Simulation summary

amorphous InGaZnO4 (a-InGaZnO4), O atom (bonded to 1 In, 1 Ga and 1 Zn; 3.54 Å from the defect) at interstitial H (charge +1; as a hydroxyl; nearest metals Ga at 2.5 Å, Zn at 2.5 Å, Zn at 2.7 Å, Ga at 2.8 Å and Ga at 3.0 Å)
functional: HSE06 on r2SCAN geometries
remark: such values missed their lab check; a learned potential made the glass; includes a lasting rearrangement of the glass
oxygen-17 quadrupolar coupling C_Q: 5.86 MHz